According to RPBE-D3(0) on r2SCAN+rVV10 geometries, one NO molecule on monolayer h-BN (free-standing) with a bicyclic 10-atom pore, one H on each of its 8 edge atoms (relaxed defect asymmetric between its two sides, one designated the upper) (remark: r2SCAN+rVV10 missed its lab check on the few such cases measured) has an adsorption energy (in its physisorption well on the way out below, negative if bound) of -0.139 eV and an adsorption energy (in its physisorption well on the upper side on the way in, negative if bound) of -0.159 eV.

According to rev-vdW-DF2, atomic Cl on the Si-terminated C49-TiSi2(021) surface (axes a < c < b, 1.2 Cl atoms/nm², most stable site) (remark: this method missed its lab check on pure metals; the real surface would probably be partly covered by its own adatoms) has a Cl adsorption energy relative to gas-phase HCl − ½ H2, negative when exothermic of -1.43 eV.

According to RPBE on rescaled rev-vdW-DF2 geometries, atomic phosphorus on Ru(10-11) (phosphorus coverage of 1.5 nm⁻², most stable position) (remark: the same calculation in rev-vdW-DF2 missed its lab check on pure metals) has an E_ads(P) vs. PH3(g) − 3/2 H2(g) (exothermic if < 0) of -2.52 eV.

According to r2SCAN+rVV10, single H2O molecule + free-standing graphene with a 6-atom, single-hexagon pore (remark: r2SCAN+rVV10 missed its lab check on the few such cases measured; the molecule can also react with the sheet) has an adsorption energy at the physisorption minimum (negative for binding) of -0.263 eV.

According to rev-vdW-DF2//r2SCAN+rVV10, the reaction GaCH3(g) → GaCH3* (adsorption of a growth species) on clean InAs(111)B-2×2 (1.92 nm² cell) (remark: not checked against measurements; includes a rearrangement of the surface) has an energy of adsorption (negative when energetically favourable) of -1.53 eV.

According to BEEF-vdW on rescaled rev-vdW-DF2 geometries, atomic Cl on the ferromagnetic Ni(111) surface (2.1 Cl atoms/nm², most stable site) (remark: the same calculation in rev-vdW-DF2 missed its lab check on pure metals) has a Cl adsorption energy relative to gas-phase HCl − ½ H2, negative when exothermic of -1.18 eV.

According to RPBE//r2SCAN+rVV10, the reaction GaCl(g) → GaCl* (adsorption of a growth species) on InN (000-1) face covered with adsorbed hydrogen (θ(H) = 3/4, in-plane cell area 1.30 nm²) (remark: not checked against measurements) has an energy of adsorption (negative when energetically favourable) of -0.81 eV.